RPBE run on SnSe in P63/mmc finished: average DOS within approximately ±0.2 eV of the Fermi level = 0.173 states/eV per atom, Fermi velocity averaged over the Fermi surface = 6.012 10⁵ m/s
DFT-LDA run on TaTiRe₂ in P2/m, -1.5% biaxial (001) strain at constant perpendicular cell length finished: average DOS within approximately ±0.2 eV of the Fermi level = 0.504 states/eV per atom
WC run on VAlB₄ in Pmmm finished: average DOS within approximately ±0.2 eV of the Fermi level = 0.322 states/eV per atom
rSCAN run on alpha-nickel sulphide finished: average DOS within approximately ±0.2 eV of the Fermi level = 0.620 states/eV per atom, Fermi velocity averaged over the Fermi surface = 3.501 10⁵ m/s
PBEsol+SOC run on Pb₄GeSn₃ in P2, uniaxially strained by +2% along [001], zero transverse strain finished: average DOS within approximately ±0.2 eV of the Fermi level = 0.150 states/eV per atom
DFT (PBEsol) run on copper indium oxide in P4mm finished: average DOS within approximately ±0.2 eV of the Fermi level = 0.356 states/eV per atom, Fermi velocity averaged over the Fermi surface = 4.966 10⁵ m/s
DFT (PBEsol) run on NiAs-type NiTe in P63/mmc finished: average DOS within approximately ±0.2 eV of the Fermi level = 0.597 states/eV per atom
MS2 run on B2 RhAl in Pm-3m finished: average DOS within approximately ±0.2 eV of the Fermi level = 0.232 states/eV per atom, Fermi velocity averaged over the Fermi surface = 5.972 10⁵ m/s, arithmetic mean of the Voigt and Reuss shear moduli = 106.2 GPa, isotropic Young's modulus in the Voigt–Reuss–Hill (VRH) scheme = 273.9 GPa, C11 = 327.2 GPa, C12 = 161.0 GPa
revPBE run on TaV₂ Laves phase in Fd3̄m finished: average DOS within approximately ±0.2 eV of the Fermi level = 1.380 states/eV per atom
DFT (PBEsol) run on TaNb2Se6, sheet finished: average DOS within approximately ±0.2 eV of the Fermi level = 0.643 states/eV per atom
DFT (PBE) run on platinum monogermanide in F4̄3m, under 4 GPa pressure finished: average DOS within approximately ±0.2 eV of the Fermi level = 0.413 states/eV per atom, Fermi velocity averaged over the Fermi surface = 9.638 10⁵ m/s
DFT (PBEsol) run on HgY in Pm3̄m finished: average DOS within approximately ±0.2 eV of the Fermi level = 1.044 states/eV per atom, Fermi velocity averaged over the Fermi surface = 3.592 10⁵ m/s, ħω_p (directional average) = 4.476 eV, orientation-averaged ρλ product = 12.20 10⁻¹⁶ Ω m²
LAK run on ScTi₂BiO₆ in R3, fixed ScAl₂BiO₆ cell finished: average DOS within approximately ±0.2 eV of the Fermi level = 0.379 states/eV per atom, spin polarisation in the vicinity of the Fermi level = 94.30 %, maximum local spin moment = 0.730 Bohr magnetons
DFT (PBEsol) run on Ni3In2PBr in R3m, +1% biaxial strain in the (0001) plane finished: average DOS within approximately ±0.2 eV of the Fermi level = 0.458 states/eV per atom, E_strain = 1.306 meV per atom, mean in-plane stress σ∥ (positive = tensile) = 1.413 GPa
DFT (PBEsol) run on TaSiC₂ in Pmm2 finished: average DOS within approximately ±0.2 eV of the Fermi level = 0.341 states/eV per atom, Fermi velocity averaged over the Fermi surface = 3.936 10⁵ m/s
RPBE run on PtAu in R3̄m finished: average DOS within approximately ±0.2 eV of the Fermi level = 0.600 states/eV per atom, Fermi velocity averaged over the Fermi surface = 6.254 10⁵ m/s, arithmetic mean of the Voigt and Reuss shear moduli = 46.36 GPa, isotropic Young's modulus in the Voigt–Reuss–Hill (VRH) scheme = 128.1 GPa, C11 = 276.0 GPa, C12 = 140.5 GPa
DFT (PBEsol) run on Pb4Sb2O in I4/mmm (remark: doubtful) finished: average DOS within approximately ±0.2 eV of the Fermi level = 0.117 states/eV per atom
r2SCAN meta-GGA run on PbSiGe₂ in P4̄m2, +1.2% [100] uniaxial strain (remark: doubtful) finished: average DOS within approximately ±0.2 eV of the Fermi level = 0.054 states/eV per atom
DFT (PBE) run on PbSi₃C₂Ge₂ in Cmm2, under 5 GPa pressure finished: average DOS within approximately ±0.2 eV of the Fermi level = 0.282 states/eV per atom
DFT (PBE) run on TiMoGe₂Si₂ in C2, +2.4% biaxial (100) strain at constant perpendicular cell length finished: average DOS within approximately ±0.2 eV of the Fermi level = 0.453 states/eV per atom
DFT (PBE) run on SnGeO₂Te₂ in Cmmm finished: average DOS within approximately ±0.2 eV of the Fermi level = 0.298 states/eV per atom
r2SCAN meta-GGA run on LuPdIn in P6̄2m, +1% (0001) biaxial strain finished: average DOS within approximately ±0.2 eV of the Fermi level = 0.596 states/eV per atom, mean in-plane stress σ∥ (positive = tensile) = 1.439 GPa
DFT-LDA run on Sn₂AsBr in Amm2, under 1.5 GPa pressure (remark: doubtful) finished: average DOS within approximately ±0.2 eV of the Fermi level = 0.198 states/eV per atom
DFT-LDA run on Pb2CuCdO4 in P4/mmm, at 6 GPa finished: average DOS within approximately ±0.2 eV of the Fermi level = 0.128 states/eV per atom
DFT-LDA run on HfTiB₂ in P2₁/m, -0.5% (001) biaxial strain finished: average DOS within approximately ±0.2 eV of the Fermi level = 0.516 states/eV per atom, E_strain = 0.831 meV per atom, mean in-plane stress σ∥ (positive = tensile) = -2.454 GPa
optB88-vdW run on CdGe₂SnTe₅ in P3m1 finished: average DOS within approximately ±0.2 eV of the Fermi level = 0.709 states/eV per atom
DFT-LDA run on ScVGa₂ in Pmmm finished: average DOS within approximately ±0.2 eV of the Fermi level = 0.715 states/eV per atom, Fermi velocity averaged over the Fermi surface = 3.065 10⁵ m/s
rev-vdW-DF2 run on TaNbS₃Se in P3m1 finished: average DOS within approximately ±0.2 eV of the Fermi level = 0.865 states/eV per atom
DFT (PBE) run on L12 YPt₃ in Pm3̄m (remark: doubtful) finished: average DOS within approximately ±0.2 eV of the Fermi level = 0.658 states/eV per atom, Fermi velocity averaged over the Fermi surface = 4.168 10⁵ m/s
SCAN run on Si₃GeSn₂ in Imm2, +1.6% [001] uniaxial strain finished: average DOS within approximately ±0.2 eV of the Fermi level = 0.057 states/eV per atom, E_strain = 1.881 meV per atom, uniaxial normal stress (compression negative) = 1.439 GPa
DFT (PBEsol) run on SiSn in P3m1 finished: average DOS within approximately ±0.2 eV of the Fermi level = 0.183 states/eV per atom
vdW-DF-C09 run on Ga₂BiCl in P6̄m2 finished: average DOS within approximately ±0.2 eV of the Fermi level = 0.300 states/eV per atom